Simulation summary

vdW-DF-cx gives the point defect V_Mo^{0} (site 1 of 2) in WTiMo2S8 [No. 25] (24-atom cell, from the pure elements) (remark: doubtful: it includes the strain energy of another functional's geometry) a formation energy of 6.7 eV.

PBEsol gives a neutral Zn vacancy (site 4 of 7) in MgZn7S4Se4 [P1] (32-atom cell, from the pure elements) a formation energy of 3.4 eV.

MACE-MPA-0 (machine-learned potential) predicts that the point defect V_Ge^{0} (4-fold site) in Ca2CuZn4Ge3 [No. 115] (30-atom cell, from the pure elements) has a formation energy of 0.7 eV.

PBEsol predicts that the point defect H_i^{0} in Nb3Ru [No. 225] (32-atom cell, from the pure elements) has a formation energy of 0.0 eV.

r2SCAN predicts that a neutral Ge vacancy (site 1 of 3) in Ca2NbPt3Ge4 [P-4m2] (30-atom cell, from the pure elements) has a formation energy of 0.9 eV.

HSE06 gives the point defect Ba_i^{0} in Ba3Ti2PbO9 [No. 164] (30-atom cell, from the pure elements) a formation energy of 5.1 eV.

r2SCAN+SOC predicts that the point defect Pt_Ag^{0} in PtAgCuAl3 [No. 25] (24-atom cell, from the pure elements) has a formation energy of -1.0 eV.

PBEsol gives the point defect V_La^{0} (next to 5 Cl and 1 In) in La4InCl5 [No. 12] (30-atom cell, from the pure elements) a formation energy of 1.3 eV.

PBEsol gives the point defect H_i^{0} in Ca2PdIn [No. 123] (32-atom cell, from the pure elements) a formation energy of -0.5 eV.

PBEsol predicts that the point defect N_i^{0} in Ga8N3P3Sb2 [No. 6] (32-atom cell, from the pure elements) has a formation energy of 0.9 eV.

PET-OMAD-S (machine-learned potential) gives a neutral Mg vacancy in MgPd5Zn2 [I4/mmm] (32-atom cell, from the pure elements) a formation energy of 3.4 eV.

r2SCAN predicts that a neutral Co-on-Pt antisite (next to 4 Co and 8 Pt) in MnCoPt6 [P4/mmm] (32-atom cell, from the pure elements) (remark: not the ground state) has a formation energy of 0.0 eV.

MACE-MPA-0 (machine-learned potential) gives the point defect v_Ir^{0} in TiV2Ir [No. 216] (32-atom cell, from the pure elements) a formation energy of 4.5 eV.

optB86b-vdW gives the point defect V_O^{0} (next to 4 Sc) in Sc3AuO6 [No. 2] (30-atom cell, from the pure elements) (remark: doubtful: it includes the strain energy of another functional's geometry) a formation energy of 3.2 eV.

r2SCAN predicts that the point defect V_Na^{0} in Na4TcO5 [No. 79] (30-atom cell, from the pure elements) has a formation energy of 1.7 eV.

SG4 gives a neutral As vacancy (site 7 of 8) in In3Ga5As8 [P1] (32-atom cell, from the pure elements) (remark: doubtful: it includes the strain energy of another functional's geometry) a formation energy of 3.0 eV.

mBEEF gives a neutral N-on-As antisite (next to 3 Ga and 1 In) in InGa5N4As2 [Cm] (36-atom cell, from the pure elements) (remark: doubtful: it includes the strain energy of another functional's geometry) a formation energy of -0.7 eV.

PET-OMat-S (machine-learned potential) predicts that the point defect S_Sn^{0} in WTiSn2S8 [No. 12] (24-atom cell, from the pure elements) (remark: doubtful: the cell's symmetry or starting geometry may have kept it from a lower structure) has a formation energy of 2.7 eV.

PET-OMat-S (machine-learned potential) predicts that the point defect V_S^{0} (site 3 of 8) in BePbZn6S8 [No. 8] (32-atom cell, from the pure elements) has a formation energy of 1.8 eV.

LDA gives the point defect Al_W^{0} in Ti4WAl2C3 [No. 160] (40-atom cell, from the pure elements) (remark: doubtful: it includes the strain energy of another functional's geometry) a formation energy of 1.2 eV.

r2SCAN+SOC predicts that the point defect v_Ga^{0} (next to 4 Ga, 6 Ti and 2 V) in Ti5VGa6 [No. 71] (36-atom cell, from the pure elements) (remark: doubtful: it includes the strain energy of another functional's geometry) has a formation energy of 2.6 eV.

HSE06 gives the point defect As_Se^{0} (next to 3 As and 3 Bi) in a sheet of BiAsSe3 (45-atom cell, from the pure elements) (remark: doubtful: it includes the strain energy of another functional's geometry) a formation energy of 1.3 eV.

r2SCAN+D3(BJ) gives the point defect Mo_Sn^{0} (9-fold site) in MoSn5 [No. 140] (24-atom cell, Mo-rich) a formation energy of 2.2 eV.

PBEsol gives the point defect Rh_Ga^{0} in Li2RhGa [No. 216] (32-atom cell, from the pure elements) (remark: doubtful) a formation energy of 1.8 eV.

AM05 predicts that the point defect H_i^{0} in BWO [No. 136] (36-atom cell, from the pure elements) (remark: doubtful: it includes the strain energy of another functional's geometry) has a formation energy of 2.6 eV.

MACE-MPA-0 (machine-learned potential) predicts that a neutral Cu vacancy in Gd3Cu3Sb4 [I-43d] (40-atom cell, from the pure elements) has a formation energy of 0.4 eV.

PBEsol gives the point defect V_N^{0} (next to 6 Sc) in YSc4InN6 [No. 164] (36-atom cell, from the pure elements) a formation energy of 3.2 eV.

HSE06 predicts that a neutral Cd vacancy (site 6 of 6) in Cd6SSe2Te3 [Cm] (36-atom cell, from the pure elements) (remark: doubtful: it includes the strain energy of another functional's geometry) has a formation energy of 3.8 eV.

HSE06 gives a neutral Y interstitial in La6YS8 [I4/mmm] (30-atom cell, from the pure elements) (remark: doubtful: it includes the strain energy of another functional's geometry) a formation energy of -0.8 eV.

PBEsol gives the point defect V_Pd^{0} (site 4 of 4) in Pd9Au2Ag [No. 123] (24-atom cell, from the pure elements) a formation energy of 1.3 eV.

PET-OMAD-S (machine-learned potential) gives the point defect V_Ge^{0} (next to 8 Ti and 2 W) in Ti4WGe3 [No. 15] (32-atom cell, from the pure elements) a formation energy of 3.6 eV.

HSE06 predicts that the point defect V_Se^{0} (site 2 of 2) in Pb8S4Se3Te [No. 2] (32-atom cell, from the pure elements) (remark: doubtful: it includes the strain energy of another functional's geometry) has a formation energy of 2.5 eV.